DFT results

r2SCAN+rVV10 predicts that the reaction [C4H7O2]* + Ru(tmm)(CO)3 → [C4H7O2]Ru(tmm)(CO)2* + CO (Ru(tmm)(CO)3 = tricarbonyl(trimethylenemethane)ruthenium) at a full inhibitor layer of butanoic acid (bound by nPrCOOH + OH* → C4H7O2* + H2O; 3.4 per nm²), less one molecule per cell, on amorphous SiO2 with 4.1 OH per nm² (1.45 nm² cell) (remark: an unconfirmed saddle; one patch of a glass that a learned potential made; the slab has a lower form) has a length of the reacting Ru–O bond in the transition-state structure of 2.67 angstrom and a length of the reacting Ru–C bond in the transition-state structure of 2.72 angstrom.